DFT results

bare (100) face of TiN, reaction Ru(dmbd)(CO)3 → Ru(CO)3* + dmbd* (Ru(dmbd)(CO)3 = tricarbonyl(2,3-dimethylbutadiene)ruthenium) at a full inhibitor layer of pyridine (bound by pyridine → C5H4N* + ½ H2; 4.5 per nm²), lateral cell area 1.78 nm², under 10 Pa of gas by transition-state theory on r2SCAN+rVV10 (remark: not checked against measurements; from a constrained structure, not a true saddle; with estimated vibrations) => log10 of the probability of reaction per gas-surface collision at 250 °C -59.6
bare molybdenum(110), reaction MoO2Cl2 → MoOCl2* + O* at a full inhibitor layer of butylamine (bound by BuNH2 → C4H10N* + ½ H2; 5.9 per nm²), less one molecule per cell,, lateral cell area 1.54 nm², under 10 Pa of gas by transition-state theory on r2SCAN+rVV10 (remark: not checked against measurements; from a constrained structure, not a true saddle; the top may be a constrained point on the way into the layer; with estimated vibrations) => log10 of the probability of reaction per gas-surface collision at 400 °C -0.1